{"formula": "Si2N2O", "sg": "Cmc21", "case": "N on O's site, charge +1, spin 1, about Cs symmetry, nucleus: N with 2 Si at 1.77 Å, part of the defect and with the most spin", "xc": "hybrid DFT (HSE06)", "remark": "HSE06, which gave the structure, may spread the hole too far", "¹⁴N principal hyperfine coupling constant (smallest in magnitude) [MHz]": -16.7, "¹⁴N HFC principal value A_ii (second largest in magnitude) [MHz]": 40.5, "¹⁴N HFC tensor principal value of greatest magnitude [MHz]": 42.6, "core-polarization contribution to the ¹⁴N isotropic hyperfine coupling constant [MHz]": -38.3}
{"formula": "β-silicon nitride", "sg": "P63/m", "case": "point defect Ta_{i}, charge -2, spin 1/2, about C1 symmetry, nucleus: N with 3 Si at 1.73 to 1.74 Å, 3.4 Å from the atom with the most spin", "xc": "hybrid DFT (HSE06)", "remark": "a lower, rearranged state exists", "¹⁴N principal hyperfine coupling constant (smallest in magnitude) [MHz]": 2.38, "¹⁴N HFC principal value A_ii (second largest in magnitude) [MHz]": 2.39, "¹⁴N HFC tensor principal value of greatest magnitude [MHz]": 4.23, "core-polarization contribution to the ¹⁴N isotropic hyperfine coupling constant [MHz]": -0.43}
{"formula": "wurtzite gallium nitride", "sg": "P63mc", "case": "nearest-neighbor As_{N}–V_{Ga} pair, charge -2, spin 1/2, about Cs symmetry, nucleus: N with 3 Ga at 1.87 to 1.88 Å, 2.77 Å from the atom with the most spin, mean of 3 alike", "xc": "hybrid DFT (HSE06)", "¹⁴N principal hyperfine coupling constant (smallest in magnitude) [MHz]": 16.4, "¹⁴N HFC principal value A_ii (second largest in magnitude) [MHz]": 16.4, "¹⁴N HFC tensor principal value of greatest magnitude [MHz]": 34.1, "core-polarization contribution to the ¹⁴N isotropic hyperfine coupling constant [MHz]": -5.74}
{"formula": "wurtzite AlN", "sg": "P63mc", "case": "B on Al's site next to a vacancy of Al, charge -2, spin 1/2, about C1 symmetry, nucleus: N with 1 B at 1.68 Å and 3 Al at 1.92 to 1.94 Å, 2.5 Å from the atom with the most spin", "xc": "hybrid DFT (HSE06)", "¹⁴N principal hyperfine coupling constant (smallest in magnitude) [MHz]": 12.7, "¹⁴N HFC principal value A_ii (second largest in magnitude) [MHz]": 12.8, "¹⁴N HFC tensor principal value of greatest magnitude [MHz]": 24.8, "core-polarization contribution to the ¹⁴N isotropic hyperfine coupling constant [MHz]": -3.69}
{"formula": "wurtzite zinc oxide", "case": "nearest-neighbor N_{O}–V_{O} pair, charge 0, spin 1/2, about Cs symmetry, nucleus: N with 4 Zn at 1.87 to 1.96 Å, part of the defect, 4.55 Å from the atom with the most spin", "xc": "hybrid DFT (HSE06)", "remark": "this charge is never the stable one", "¹⁴N principal hyperfine coupling constant (smallest in magnitude) [MHz]": 6.29, "¹⁴N HFC principal value A_ii (second largest in magnitude) [MHz]": 6.30, "¹⁴N HFC tensor principal value of greatest magnitude [MHz]": 17.0, "core-polarization contribution to the ¹⁴N isotropic hyperfine coupling constant [MHz]": -3.65}